compound, space group, system, theory, result
AuSbSSe, No. 160, P = 3 GPa, DFT (PBEsol), lattice constant a 3.948 Å; lattice constant c 23.04 Å; density 6.883 g/cm³; mean distance to the nearest neighbour 2.385 Å; shortest distance from Se to its first shell of neighbours 2.364 Å; longest distance from Se to its first shell of neighbours 2.364 Å
Fe₂Co₃Ag₃, No. 99, -, DFT (PBE), lattice constant a 3.905 Å; lattice constant c 7.296 Å; density 9.136 g/cm³; mean distance to the nearest neighbour 2.539 Å; shortest distance from Co to its first shell of neighbours 2.408 Å; longest distance from Co to its first shell of neighbours 2.761 Å
AgCuAl₂, No. 160, (11-20) in-plane biaxial strain of +1%, DFT (PBE), lattice constant a 2.901 Å; lattice constant c 26.20 Å; density 5.934 g/cm³; mean distance to the nearest neighbour 2.673 Å; shortest distance from Cu to its first shell of neighbours 2.558 Å; longest distance from Cu to its first shell of neighbours 2.901 Å
NbW₅, No. 65, P = 12 GPa, DFT (PBEsol), lattice constant a 3.128 Å; lattice constant b 4.425 Å; lattice constant c 13.31 Å; density 18.25 g/cm³; mean distance to the nearest neighbour 2.694 Å; shortest distance from W to its first shell of neighbours 2.690 Å